Computed values

reaction AlH3(N(CH3)3)* → AlH3* + N(CH3)3* on Mo(110) precovered with 2.3 (Cp) per nm², A = 1.75 nm²; RPBE//rev-vdW-DF2; energy of the transition state relative to the gas-phase reactant -1.08 eV